First-principles data

With DD-PBE0 on HSE06 geometries, we obtain for S on C's site next to vanadium (V, which isn't a vacancy) on Si's site in 4H-SiC (P63mc) (4H polytype, charge +1, spin 1, on the quasi-cubic site of C and the quasi-cubic site of Si, about C3v symmetry, nucleus: Si with 4 C at 1.84 to 1.90 Å, 3.16 Å from the atom with the most spin, mean of 6 alike) a net spin on the atom (in its Voronoi cell) of 0.006 electrons.
Calculations on gaseous ZnCl (name: zinc monochloride) with binary-encounter-Bethe (BEB) theory on G0W0 levels//ωB97X-D3(BJ) (remark: not checked against measurements) yield an electron energy at the peak of the ionization cross section of 71 eV.
Calculations on the etch step (*N)SiF3 + HF(g) + HF(g) → *NH + HF(g) + SiF4(g) (HF breaking the last Si-N back bond, with a second HF as the proton's relay; once the site has reacted with 2 HF) on amorphous Si3N4 with 4.3 NH2 and 4.3 NH per nm² (at a site where one Si atom starts bonded to F at 1.58, F at 1.58, F at 1.58, N at 1.67 Å, 1.16 nm² cell) with RPBE//r²SCAN+rVV10 (remark: not checked against measurements; a proton is already shared or passed in the adsorbed state; one patch of a glass that a learned potential made; one site of one small amorphous model; the surface is metastable, as it has a lower form) yield a co-adsorption energy of both molecules before reaction (negative if bound) of -0.97 eV.
Calculations on a surface Ti atom (bonded to 8 Si, and to P of the adsorbate; 0.1 Å below the adsorbate-free surface's top heavy atom) beside intact adsorbed PCl3 on clean C54 TiSi2(001) surface (coverage 0.64 per nm²) with r²SCAN ΔSCF on r²SCAN+rVV10 geometries (remark: its lab check passed, but had no case like this; the thin slab distorts; the surface is metastable, as it has a lower form; at best metastable, as a reacted form is lower) yield a core-level Ti 2p3/2 binding-energy shift (relative to the substrate's own line) of 0.05 eV, an initial-state part of the Ti 2p3/2 shift (relative to the substrate's own line) of 0.26 eV and a final-state (screening) part of the Ti 2p3/2 shift (relative to the substrate's own line) of -0.21 eV.
Calculations on an extra C atom in amorphous W2C (in one cell, at the highest saddle of the easiest endless path, with nearby atoms W 1.91, W 1.92, W 2.10, W 2.40 Å away) with r2SCAN meta-GGA (remark: a learned potential made the glass; no mode is imaginary here, as the unstable one also moves the host) yield a vibrational frequency of C in the fixed host (lowest of three modes) of 367 cm⁻¹, a vibrational frequency of C in the fixed host (middle of three modes) of 500 cm⁻¹ and a vibrational frequency of C in the fixed host (highest of three modes) of 964 cm⁻¹.
Calculations on an O atom (bonded to 1 Mo at 2.01 Å and 2 Hf at 2.03 to 2.05 Å; 2.9 Å from the defect's centre; 1.9 Å into the monoclinic HfO2(010) from the electrode's outer plane) at N on O's site (1.7 Å into the monoclinic HfO2(010) from the electrode's outer plane) in a stack of monoclinic HfO2(010) between Mo(110) electrodes with 5.6 more O per nm² with r2SCAN meta-GGA (remark: one small model of the interface) yield a Bader charge of O (ground state) of -1.27 e and a gain of electrons on the atom with a core hole (in the bands within about 1 eV of the Fermi level) of -0.03.
With HISS, we obtain for V_N near the SiO2/GaN(1-100) interface (0.5 Å into the GaN from interface 1, at a site bonded to 3 Ga + 1 Si, Fermi level at the VBM of GaN, against N2 molecules) (remark: one site in one model; the defect moves or rebonds away from this site; includes a wider rearrangement of the stack; not checked against measurements) a formation energy (charge +3) of -3.47 eV.
With LAK on r²SCAN geometries, we obtain for a Ga atom (bonded to 5 O; 3.68 Å from the defect) at interstitial H (charge -1; as H on metal; nearest metals Ga at 1.5 Å, Ga at 2.6 Å, Ga at 2.6 Å, Ga at 2.7 Å and Ga at 3.4 Å) in a-Ga2O3 (remark: such values missed their lab check; a learned potential made the glass; usually not the lowest form at this charge) a quadrupole coupling C_Q of ⁷¹Ga of -12.7 MHz.
With r2SCAN meta-GGA, we obtain for oxygen vacancy in amorphous mixed In–Sn oxide, metal ratio In:Sn = 9:1 (Fermi level at the conduction band minimum, against ½O2) (remark: a learned potential made the glass; not checked against measurements; some of its traps are shallow in r2SCAN, and may ionise in a larger cell; at some sites another trap is over 1 eV lower) a standard deviation over sites of the formation energy (charge 0) of 0.60 eV.
With r²SCAN+rVV10, we obtain for a shorted capacitor of tetragonal (P4mm) PbZr0.5Ti0.5O3 (001) between O-ended RuO2(101) electrodes (11 cation planes thick, ending in (Zr,Ti)O2, ordered alloy, rutile RuO2 strained to fit the film, abrupt single-domain model) (remark: not checked against measurements; the electrode is strained by up to 5.5%; an electrode reconstructed) an out-of-plane polarization in the film's middle as a share of the bulk's of 78 %.
Calculations on [Mg(C6H4O2)(OH)(H2O)2]- in aqueous media (trigonal bipyramidal, singlet, ligand bound by 2 phenolic O; ligand, in any protonation state: catecholate) with ωB97M-V/SMD//B3LYP-D4 with no outer waters yield a HOMO energy of -6.885 eV, a LUMO energy (may be a diffuse state) of 0.698 eV, a continuum solvation energy of -383.0 kJ/mol and a dipole moment (about the center of mass) of 11.33 D.
Calculations on a complex of a substitutional nitrogen impurity and a substitutional arsenic impurity (N_Ge–As_Ge) in Ge (at the measured lattice, charge 0, C3v symmetry, local vibrational mode: the only one, 2-fold degenerate) with r2SCAN meta-GGA yield a harmonic wavenumber of 573 cm-1, a harmonic wavenumber (64-site cell, one k-point) of 589 cm-1 and a harmonic wavenumber (¹⁵N in place of ¹⁴N at the defect's N) of 555 cm-1.
With r²SCAN on r²SCAN+rVV10 geometries, we obtain for 2H-MoTe2 (P63/mmc) with Sb on 2.08% of the Te sites (5.4×10²⁰ cm⁻³) (bulk layered crystal, periodic array of neutral dopants, at the undoped r2SCAN+rVV10 lattice, no spin-orbit coupling) (remark: not checked against measurements) a Fermi level below the valence band edge (undoped host with as many holes in rigid bands) of 0.139 eV and a density of states at the Fermi level (undoped host with as many holes in rigid bands) of 8.1e+21 per eV per cm³.
With r2SCAN meta-GGA, we obtain for an amorphous Al2O3/bixbyite In2O3(001) heterostructure containing a near-interface C_O center with extra H (2.5 Å into the bixbyite In2O3 from interface 1) (remark: one site in one model; the defect moves or rebonds away from this site; an unsure charge correction; the passivant doesn't stay bonded at the defect; includes a wider rearrangement of the stack; its depth differs with its charge; not checked against measurements) a passivation reaction energy (negative if exothermic) exchanging atoms with H2 molecules (Fermi level at mid-gap of bixbyite In2O3) of -2.17 eV.
Calculations on a bilayer of GaSe-type In2SSe (S-In-In-Se from the bottom) on InSe in AbbA BaaB stacking (sites lettered from the bottom, anions in capitals, strained to a common lattice) with rev-vdW-DF2 (remark: not checked against measurements) yield an electrostatic potential step (vacuum above minus below) of 143.6 mV, an interlayer shear mode of rigid layers of 12.5 cm-1 and an interlayer breathing mode of rigid layers of 24.8 cm-1.
With RPBE//rev-vdW-DF2, we obtain for an adlayer of NiCp on Al-terminated NiAl(100) (1.49 nm² cell) (remark: not checked against measurements) a mean formation energy per adsorbate (0.7 per nm², against Ni(s), CH4(g) and H2(g)) of 4.71 eV, a mean formation energy per adsorbate (1.3 per nm², against Ni(s), CH4(g) and H2(g)) of 4.80 eV, a mean formation energy per adsorbate (2.0 per nm², against Ni(s), CH4(g) and H2(g)) of 4.88 eV, a mean formation energy per adsorbate (2.7 per nm², against Ni(s), CH4(g) and H2(g)) of 4.96 eV, a mean formation energy per adsorbate (3.3 per nm², against Ni(s), CH4(g) and H2(g)) of 5.41 eV and a mean formation energy per adsorbate (4.0 per nm², against Ni(s), CH4(g) and H2(g)) of 5.90 eV.
With r²SCAN+rVV10, we obtain for a 6-atom Bi cluster on Ru(0001) covered by a full monolayer of H in fcc hollow sites (lowest flat-lying form) (remark: the flat form may be barely stable, or a saddle) a shortest Bi-Bi distance within the cluster of 3.14 Å, a shortest distance to a surface H atom of 2.26 Å, a net Bader charge on the cluster of 1.57 e, a net Hirshfeld spin moment on the cluster of 0.0 μB and an adhesion energy against the free cluster frozen in this shape (positive if bound) of 7.99 eV.
With rev-vdW-DF2, we obtain for the reaction MoH2Cp2* → MoH2(cyclo[CCHCHCHCH])(Cp)* + H* on Mo(321) precovered with 10.8 NH per nm² (1.67 nm² cell) (remark: this method missed its lab check on clean surfaces' barriers; a pose with a barely broken bond is lower; an adsorbed state may be short-lived) an activation barrier from the adsorbed reactant of 0.97 eV.
With ωB97M-V/SMD//B3LYP-D4, we obtain for Si–O bond cleavage in Si(OSiH3)F2-OSiH3 (a cluster model of SiO2) by HF2⁻ in aqueous solution (4 further explicit waters, etchant at 1 mol/L, associative path) (remark: this method missed its lab check; in ωB97M-V/SMD it lies below a neighboring minimum, so is no barrier from that side) a Gibbs energy of the first transition state relative to the separated reactants (Si-F forms, 25 °C) of 24.2 kJ/mol and a Gibbs energy of the third transition state relative to the separated reactants (H transfer, 25 °C) of -10.4 kJ/mol.
With optB88-vdW//rev-vdW-DF2, we obtain for the reaction NiCp(NO)(g) + 5 H2O2(g) → Ni(s) + 5 CO2(g) + 15/2 H2(g) + NO(g) (remark: this method missed its lab check, putting depositions too far uphill) an electronic reaction energy of -12.65 eV, a reaction free energy with each gas at 1 bar (200 °C) of -18.30 eV, a reaction free energy with each gas at 1 bar (300 °C) of -19.19 eV and a reaction free energy with each gas at 1 bar (400 °C) of -20.08 eV.
Calculations on interstitial H in amorphous In-Si oxide (In:Si = 14:1) with DD-PBE0 (remark: a learned potential made the glass; not checked against measurements) yield a standard deviation over sites of the transition level (+1/-1, counting only the hydride at -1) of 0.16 eV.
Calculations on the reaction P(SiH3)3(g) → P(SiH3)2* + SiH3* (dissociative adsorption) at the two atoms of one dimer (bare Si and bare Si) on otherwise Cl-covered Si(001)-2×1 (2.36 nm² cell) with r²SCAN+rVV10 yield a P-Si distance at the transition state (a bond that the reaction forms) of 2.30 Å, a Si-Si distance at the transition state (a bond that the reaction forms) of 2.79 Å and a P-Si distance at the transition state (a bond that the reaction breaks) of 2.43 Å.
Calculations on a complex of zirconium on the silicon site and tin on the silicon site (Zr_Si–Sn_Si) in low quartz (SiO2) (in its lowest form at each charge) with r2SCAN meta-GGA (remark: the pair may not be bound; not checked against measurements) yield a lowest principal value of the elastic dipole (positive if it expands the crystal) (charge 0) of 4.6 eV, a middle principal value of the elastic dipole (positive if it expands the crystal) (charge 0) of 5.9 eV and a highest principal value of the elastic dipole (positive if it expands the crystal) (charge 0) of 14.1 eV.
Calculations on MoF5* + Si* ⟶ MoF4* + SiF* on the mixed Mo-Si termination of tetragonal MoSi2(110) with rev-vdW-DF2 (remark: this method puts whole depositions too far uphill) yield a reaction energy (each species adsorbed separately) of -0.74 eV.